Simulation summary

DFT (LDA) run on LuScB2O6 (R-3, no. 148), with the lattice vectors of LuAlB2O6 finished: computed electronic band gap = 4.65 eV
SCAN+rVV10 run on LaTaN2Te (P4mm) finished: computed electronic band gap = 0.17 eV